Calculated properties

Q: What does r²SCAN+rVV10 give for the reaction O-[C4H12NSi]* + HfCp(NMe2)3 → O-Hf(C5H5)(NMe2)2* + [C4H12NSi]NMe2 (HfCp(NMe2)3 = (cyclopentadienyl)tris(dimethylamido)hafnium) at a full inhibitor layer of bis(dimethylamino)dimethylsilane (bound by SiMe2(NMe2)2 + H* → SiC4H12N* + C2H7N; 2.1 per nm²) on OH-terminated amorphous SiO2 (4.1 OH nm⁻²) (simulation cell cross-section 1.45 nm²) (remark: an unconfirmed saddle; one patch of a glass that a learned potential made; the slab has a lower form)?
A: The Bader charge of the reacting O atom at the transition state is -1.67 e, the Bader charge of the reacting Si atom at the transition state is 3.01 e, the Bader charge of the reacting Hf atom at the transition state is 2.35 e and the Bader charge of the reacting N atom at the transition state is -1.26 e.